Calculated properties

Calculations on C<sub>8</sub>H<sub>6</sub>Br<sub>2</sub>Cl<sub>2</sub>CuN<sub>4</sub> (P2<sub>1</sub>/c) with r2SCAN+rVV10 yield an elastic constant C<sub>44</sub> of 18.2 GPa, an elastic constant C<sub>55</sub> of 5.2 GPa, an elastic constant C<sub>66</sub> of 4.0 GPa, an elastic constant C<sub>15</sub> of -0.3 GPa, an elastic constant C<sub>25</sub> of -1.5 GPa and an elastic constant C<sub>35</sub> of -1.4 GPa.